Calculations on MoCl5 adsorbed on a full inhibitor layer of butylamine (bound by BuNH2 → C4H10N* + ½ H2; 5.6 per nm²) on pristine TiN(100) (1.78 nm² cell) with r2SCAN+rVV10 (remark: the adsorbed precursor is ionized, so this holds only at about one per cell) yield a d(Cl_mol···H_inh), shortest of 2.60 Å, an elevation of the precursor's Mo above the highest non-hydrogen atom of the undisturbed layer of 2.3 Å and a net Bader charge of the adsorbed molecule of -0.76 e.